| crystal | system | functional | remark | result |
|---|---|---|---|---|
| Cu(111) (clean surface) | reaction Si2Cl6 → Si(SiCl3)Cl2* + Cl* at a full inhibitor layer of aniline (bound by aniline → C6H6N* + ½ H2; 5.4 per nm²), less one molecule per cell,, 1.48 nm² periodic slab, gas held at 10 Pa | transition-state theory on r2SCAN+rVV10 | not checked against measurements; with estimated vibrations | Arrhenius activation energy for reaction from the adsorbed state (400 °C) 1.88 eV; log10 of the forward prefactor in s⁻¹ at 400 °C, with the adsorbed state as the initial state 13.0; log10 k_fwd (k_fwd in s⁻¹, adsorbed reactant) at 400 °C -1.0; log10(k_−1/s⁻¹) for the reverse step at 400 °C -2.2; log10 of the forward turnover frequency in s⁻¹ at 400 °C, neglecting the reverse reaction -11.6 |
| W(110) (clean surface) | reaction C3H7O* → C3H6O + H* at a full inhibitor layer of isopropanol (bound by iPrOH → C3H7O* + ½ H2; 4.0 per nm²), slab cell with a surface area of 1.48 nm² | r2SCAN+rVV10 | - | atoms-in-molecules (AIM) charge of the reacting C atom at the transition state 0.34 e; atoms-in-molecules (AIM) charge of the reacting O atom at the transition state -1.19 e; atoms-in-molecules (AIM) charge of the reacting H atom at the transition state -0.18 e |
| Ru(0001) (clean surface) | reaction [C5H7O2]* + Ru(tmm)(CO)3 → [C5H7O2]Ru(tmm)(CO)2* + CO (Ru(tmm)(CO)3 = tricarbonyl(trimethylenemethane)ruthenium) at a full inhibitor layer of acetylacetone (enol) (bound by Hacac → C5H7O2* + ½ H2; 2.5 per nm²), less one molecule per cell,, 1.57 nm² periodic slab, gas held at 10 Pa | transition-state theory on rev-vdW-DF2//r2SCAN+rVV10 | not checked against measurements; a higher saddle may lie on the way; from a constrained structure, not a true saddle; other bonds change too; the top may be a constrained point on the way into the layer; with estimated vibrations | log10 of the net turnover frequency in s⁻¹ at 150 °C, neglecting competing reactions -1.0; log10 of the net turnover frequency in s⁻¹ at 250 °C, neglecting competing reactions -0.9; log10 of the net turnover frequency in s⁻¹ at 350 °C, neglecting competing reactions -0.9 |
| w-CoO(0001) with a bridging OH density of 5.7 × 10¹⁴ cm⁻² (Co native oxide model) | reaction C6H11O* + H2O → C6H12O + OH* at a full inhibitor layer of 3-hexyne (bound by hexyne + H* → C6H11*; 2.8 per nm²), 1.40 nm² periodic slab, gas held at 10 Pa | transition-state theory on rev-vdW-DF2//r2SCAN+rVV10 | r2SCAN+rVV10 missed its lab check on layers' densities and losses; a higher saddle may lie on the way; includes a rearrangement of the surface; the top comes before the co-reactant splits; this method nearly closes the oxide's gap | Arrhenius activation energy for reaction from the adsorbed state (250 °C) 1.33 eV; log10 k_fwd (k_fwd in s⁻¹, adsorbed reactant) at 250 °C 0.5 |
| H-terminated Si0.5Ge0.5(100)-(2×1) (one H per dimer atom) | reaction Ge-H* + MoCl5 → Ge-MoCl4* + HCl, slab cell with a surface area of 1.22 nm² | rev-vdW-DF2//r2SCAN+rVV10 | r2SCAN+rVV10 missed its lab check on barriers; one random arrangement of the alloy | reaction barrier from the adsorbed state 0.54 eV; saddle-point energy relative to the isolated reactants -0.26 eV |
| 4H-SiC(0001), with one H on each top Si atom | reaction Si-H* + MoF6 → Si-F* + MoHF5, 0.98 nm² cell, gas at 10 Pa | transition-state theory on HSE06-D3(BJ)//r2SCAN+rVV10 | r2SCAN+rVV10 missed its lab check on sticking probabilities; an electron probably moves on adsorption; on the hexagonally stacked one of this polytype's two terraces | Arrhenius activation energy for reaction from the adsorbed state (250 °C) 1.32 eV; log10 k_fwd (k_fwd in s⁻¹, adsorbed reactant) at 250 °C -1.6 |
| amorphous SiO2 with 4.1 OH per nm² | reaction Mo(MeCp)(CO)2(NO) → Mo(MeCp)(CO)(NO)* + CO (Mo(MeCp)(CO)2(NO) = dicarbonyl(methylcyclopentadienyl)(nitrosyl)molybdenum) at a full inhibitor layer of bis(dimethylamino)dimethylsilane (bound by SiMe2(NMe2)2 + H* → SiC4H12N* + C2H7N; 2.1 per nm²), 1.45 nm² cell | r2SCAN+rVV10 | an unconfirmed saddle; one patch of a glass that a learned potential made; the slab has a lower form | Mo–O distance between the reacting atoms in the transition state 2.43 Å; Mo–C distance between the reacting atoms in the transition state 2.78 Å |
| Mo(110), with half a layer of O in threefold hollows (2×1) | HfCl4 adsorbed on a full inhibitor layer of butanethiol (bound by BuSH → C4H9S* + ½ H2; 5.0 per nm²), 1.82 nm² cell | transition-state theory on r2SCAN+rVV10 | not checked against measurements; with estimated vibrations | Arrhenius E_des for intact molecular desorption at 250 °C 0.39 eV; base-10 logarithm of the Arrhenius A factor for non-dissociative desorption in s⁻¹ at 250 °C 16.5; log10 k_des (k_des in s⁻¹) for desorption of the intact molecule at 150 °C 11.8; log10 k_des (k_des in s⁻¹) for desorption of the intact molecule at 250 °C 12.7 |
| amorphous Si3N4 with 4.3 NH2 and 4.3 NH per nm² | reaction Mo(C6H6)2 → Mo(C6H6)* + C6H6 at a full inhibitor layer of acetylacetone (enol) (bound by Hacac + NH2* → C5H7O2* + NH3; 3.4 per nm²), less one molecule per cell,, 1.16 nm² cell | r2SCAN+rVV10 | not checked against measurements; an unconfirmed saddle; its edge-sharing tetrahedra may be unusually reactive; one patch of a glass that a learned potential made; the slab has a lower form | reaction barrier from the adsorbed state 2.45 eV |
| OH-terminated hexagonal La2O3(0001) at a coverage of 10.0 OH nm⁻² | reaction [C4H9S]* + MoCl5 → Cl* + [C4H9S]MoCl4 at a full inhibitor layer of butanethiol (bound by BuSH + OH* → C4H9S* + H2O; 5.8 per nm²), slab cell with a surface area of 1.20 nm² | optB88-vdW//r2SCAN+rVV10 | not checked against measurements; a higher saddle may lie on the way; an unconfirmed saddle; the slab has a lower form; the surface has many forms, and lower ones may exist | saddle-point energy relative to the isolated reactants 2.68 eV; reaction barrier from the adsorbed state 3.33 eV |
| bare NiSi(010), in the setting Pnma, whose b is the shortest axis | reaction Hf(NEtMe)4 → HfC9H24N3* + C3H8N* (Hf(NEtMe)4 = tetrakis(ethylmethylamido)hafnium), 2.26 nm² cell | optB88-vdW//r2SCAN+rVV10 | r2SCAN+rVV10 missed its lab check on barriers; the slab has a lower form | reaction barrier from the adsorbed state 0.11 eV; saddle-point energy relative to the isolated reactants -2.40 eV |
| amorphous WO3 with 4.1 OH per nm² (a model of tungsten's native oxide) | reaction C6H11O* + H2 → C6H12O + H* at a full inhibitor layer of 3-hexyne (bound by hexyne + H* → C6H11*; 2.7 per nm²), 1.46 nm² cell | r2SCAN+rVV10 | one patch of a glass that a learned potential made | length of the new H-W bond in the product 1.73 Å |
| a-InGaZnO4 with an OH site density of 6.9 sites/nm² | reaction O-H* + MoF6 → O-MoF5* + HF (with that O pulled off the surface in the product's settled form), 1.16 nm² periodic slab, gas held at 10 Pa | transition-state theory on ωB97M-V//r2SCAN+rVV10 | r2SCAN+rVV10 missed its lab check on sticking probabilities; a lower, reacted state exists; includes a rearrangement of the surface; one patch of a glass that a learned potential made; other bonds change too; the slab has a lower form; with estimated vibrations | Arrhenius activation energy for reaction from the adsorbed state (250 °C) 1.08 eV; log10 k_fwd (k_fwd in s⁻¹, adsorbed reactant) at 250 °C 3.1 |
| clean (100)-oriented TiN surface | reaction [C5H8N]* + Ru(tmm)(CO)3 → [C5H8N]Ru(tmm)(CO)2* + CO (Ru(tmm)(CO)3 = tricarbonyl(trimethylenemethane)ruthenium) at a full inhibitor layer of pentanenitrile (bound by BuCN → C5H8N* + ½ H2; 2.8 per nm²), less one molecule per cell,, slab cell with a surface area of 1.78 nm² | rev-vdW-DF2//r2SCAN+rVV10 | not checked against measurements | reaction energy to the adsorbed products, relative to the separated reactants 0.79 eV; ΔE, separated reactants → separated products 0.57 eV |
| clean (110)-oriented NiAl surface | butanethiol adsorbed, slab cell with a surface area of 0.92 nm² | r2SCAN+rVV10 | not checked against measurements | E_ads of the molecule (negative = bound) -0.97 eV |
| amorphous MoO3 slab with a surface OH density of 4.1 per nm², modeling the native oxide on molybdenum | reaction [C4H9O3P]H* + Ru(EtCp)2 → [C4H9O3P]Ru(EtCp)* + EtCpH (Ru(EtCp)2 = bis(ethylcyclopentadienyl)ruthenium) at a full inhibitor layer of butylphosphonic acid (bound by BuPO3H2 + OH* → PC4H10O3* + H2O; 3.4 per nm²), 1.46 nm² periodic slab, gas held at 10 Pa | transition-state theory on HSE06-D3(BJ)//r2SCAN+rVV10 | not checked against measurements; a structure isn't fully relaxed; its electronic state is in doubt; may be too low, as electrons probably enter the slab's coarsely sampled conduction band; one patch of a glass that a learned potential made; the product can fall back, so it assumes a further step that takes 1 s; with estimated vibrations | log10 of the net turnover frequency in s⁻¹ at 150 °C, neglecting competing reactions -25.2; log10 of the net turnover frequency in s⁻¹ at 250 °C, neglecting competing reactions -21.1; log10 of the net turnover frequency in s⁻¹ at 350 °C, neglecting competing reactions -17.4 |
| a-Al2O3 with an OH site density of 7.2 sites/nm² | reaction O-[C6H12BO2]* + MoCl5 → O-MoCl4* + [C6H12BO2]Cl at a full inhibitor layer of pinacolborane (bound by HBpin + H* → BC6H12O2* + H2; 2.7 per nm²), less one molecule per cell,, 1.11 nm² periodic slab, gas held at 10 Pa | transition-state theory on r2SCAN+rVV10 | not checked against measurements; an unconfirmed saddle; one patch of a glass that a learned potential made; the slab has a lower form; with estimated vibrations | Arrhenius activation energy for reaction from the adsorbed state (400 °C) 1.14 eV; log10 of the forward prefactor in s⁻¹ at 400 °C, with the adsorbed state as the initial state 14.0; log10 k_fwd (k_fwd in s⁻¹, adsorbed reactant) at 400 °C 5.5; log10(k_−1/s⁻¹) for the reverse step at 400 °C 10.1; log10 of the reaction probability per impingement at T = 400 °C -3.5 |
| O-Mo(C6H6)(C6H6·H)*-decorated amorphous Ta2O5 (4.7 OH per nm²), made by O-H* + Mo(C6H6)2 → O-Mo(C6H6)(C6H6·H)* | reaction Mo(C6H6)(C6H6·H)* + H2 → Mo(C6H6·H)(H2)* + C6H6 (with the co-reactant's H-H bond parted), 1.27 nm² periodic slab, gas held at 10 Pa | transition-state theory on ωB97M-V//r2SCAN+rVV10 | not checked against measurements; a lower path may exist; from a constrained structure, not a true saddle; one patch of a glass that a learned potential made; the slab has a lower form; with estimated vibrations | log10 of the net turnover frequency in s⁻¹ at 150 °C, neglecting competing reactions -9.7; log10 of the net turnover frequency in s⁻¹ at 250 °C, neglecting competing reactions -6.6; log10 of the net turnover frequency in s⁻¹ at 350 °C, neglecting competing reactions -4.6; log10 of the net turnover frequency in s⁻¹ at 450 °C, neglecting competing reactions -3.3 |
| bare amorphous HfO2 | bis(ethylcyclopentadienyl)ruthenium adsorbed, 1.19 nm² cell, gas at 10 Pa | transition-state theory on ωB97M-V//r2SCAN+rVV10 | not checked against measurements; crowded by its periodic images; one patch of a glass that a learned potential made | log10(equilibrium coverage) of the molecularly adsorbed species at 250 °C, as a fraction of sites and with reactions neglected -0.1 |
| Ge(100)-2×1:H, with a single H on every dimer atom | reaction Ge-H* + MoOCl4 → Ge-(MoOCl4·H)*, slab cell with a surface area of 1.28 nm² | r2SCAN+rVV10 | this method missed its lab check on barriers; a higher saddle may lie on the way; an electron probably moves on adsorption | reaction barrier from the adsorbed state 1.04 eV |